Simulation summary

Ag9In5 [P3m1] by rVV10 (remark: doubtful) => near-Fermi-level density of states (DOS, window half-width ≈ 0.4 eV) 0.318 states/eV per atom
Pt3Al [Pm-3m] by PET-OMat-S (machine-learned potential) => volume per atom 15.0 Å³/atom
Eu$_5$Pd$_2$ [C2/c, no. 15], (001) surface, film thickness 7.6 Å by PBEsol => near-Fermi-level density of states (DOS, window half-width ≈ 0.2 eV) 2.570 states/eV per atom, spin polarization P close to the Fermi level 74.82 %, maximum spin magnetic moment on a single atom 6.923 μ_B
calcite-type FeBO3 [R-3c], neutral O interstitial, 40-atom cell, from the pure elements by PBEsol => energy of formation 2.75 eV
Ge$_3$N$_4$ (germanium nitride), (0001) slab, thickness ≈ 8 Å, As substituted for the outermost N by PBEsol => E$_{vac}$ − E$_{CBM}$ 4.65 eV
Ti$_6$CSb$_2$ [Fm$\bar{3}$m, no. 225], (111) surface, film thickness 19.1 Å by HSE12s => calculated bandgap 0.00 eV
CrB2 [R-3m], (11-20) surface, 5.8 Å film by r²SCAN => magnetic moment per atom 0.21 μ_B/atom
L12 TiCo$_3$, tantalum substituting for titanium, on 1 of 8 sublattice sites by r²SCAN (remark: doubtful) => near-Fermi-level density of states (DOS, window half-width ≈ 0.4 eV) 0.755 states/eV per atom, spin polarization P close to the Fermi level -87.35 %, total spin magnetic moment of the cell 22.11 μ_B, maximum spin magnetic moment on a single atom 1.340 μ_B